the gas-phase dissociation VH3⁻ → VH2 + H⁻; ωB97M-V//ωB97X-D3(BJ) (remark: not checked against measurements); dissociation energy at 0 K 2.97 eV
dissociation of SiFCl$_{2}$⁻ into SiFCl⁻ and Cl in the gas phase; ωB97M-V//ωB97X-D3(BJ) (remark: not checked against measurements); dissociation energy at 0 K 4.86 eV
gas-phase dissociation BCl(OEt)⁻ (in loosely held pieces) → BCl⁻ + OEt; ωB97M-V//ωB97X-D3(BJ) (remark: not checked against measurements; a structure keeps a stray imaginary mode); dissociation energy at 0 K 5.39 eV
gas-phase dissociation TiCp(NH2)3⁺ (rearranged) → TiCp(NH2)2⁺ + NH2; ωB97M-V//ωB97X-D3(BJ) (remark: not checked against measurements); dissociation energy at 0 K 1.75 eV
the gas-phase dissociation IrOF4⁺ → IrOF3 + F⁺; ωB97M-V//ωB97X-D3(BJ) (remark: not checked against measurements); dissociation energy at 0 K 8.34 eV
gas-phase dissociation tBuCOOH⁺ → (CH3)3CCO⁺ + OH, parent molecule: pivalic acid; ωB97M-V//ωB97X-D3(BJ) (remark: not checked against measurements); dissociation energy at 0 K 1.19 eV
dissociation of Te(CF$_{3}$)Cl⁻ into Te(CF$_{3}$)⁻ and Cl in the gas phase; ωB97M-V//ωB97X-D3(BJ) (remark: not checked against measurements); dissociation energy at 0 K 1.98 eV
gas-phase dissociation Ir(iPr-amd)(CO)⁺ → Ir(CO)⁺ + iPr-amd, iPr-amd: N,N'-diisopropylacetamidinato; ωB97M-V//ωB97X-D3(BJ) (remark: not checked against measurements); dissociation energy at 0 K 5.45 eV
gas-phase dissociation GeCl3(NMe2)⁻ → GeCl3 + NMe2⁻; ωB97M-V//ωB97X-D3(BJ) (remark: not checked against measurements); dissociation energy at 0 K 3.98 eV
gas-phase dissociation SnH2(py)⁻ → SnH(py) + H⁻, py: pyridine; ωB97M-V//ωB97X-D3(BJ) (remark: not checked against measurements); dissociation energy at 0 K 2.59 eV
the gas-phase dissociation PH2(NHMe)⁺ → PH(NHMe) + H⁺; ωB97M-V//ωB97X-D3(BJ) (remark: not checked against measurements); dissociation energy at 0 K 8.44 eV
the gas-phase dissociation Si5H12⁺ → Si(SiH3)3 + SiH3⁺; ωB97M-V//ωB97X-D3(BJ) (remark: not checked against measurements); dissociation energy at 0 K 2.34 eV